Simulation summary

According to r²SCAN, SrPtP [P2₁3] has an avg. Bader charge (Sr) of 1.41 e, an avg. Bader charge (Pt) of -0.89 e and an avg. Bader charge (P) of -0.52 e.
According to r²SCAN, ZrNiAuAl [P6₃mc] has an unscreened Drude plasma energy of 3.03 eV, a lowest of the three principal unscreened plasma energies of 2.23 eV, an energy of the lowest plasmon mode of 14.59 eV, a solar-weighted absorptance of an optically thick sample of 51 %, a T_lum (film thickness 10 nm) of 22 % and a width of the hyperbolic frequency range of 0.00 eV.